## ordered TlCl0.5Br0.5 in R-3m, rhombohedral
DFT-PBEsol results
length of lattice vector a: 4.559 Å
cell length c: 22.28 Å
mass density: 6.510 g/cm3
average nearest-neighbor distance: 3.197 Å

## Ag1 Cd1 Zn2 in Fm-3m, cubic
DFT-PBEsol results
average DOS within approximately ±0.2 eV of the Fermi level: 0.178 states/eV per atom
Fermi velocity averaged over the Fermi surface: 15.77 10⁵ m/s